Calculated properties

DFT-r2SCAN run on Cu solute atom at the [001] symmetric tilt Σ5 (210) grain boundary in face-centred cubic Ir, solute replacing Ir at 3.7 Å from the GB plane, coverage of 1 atom per 0.83 nm² (remark: this method missed its lab check) finished: energy change on moving the solute from a substitutional site in bulk Ir to the segregation site = -0.21 eV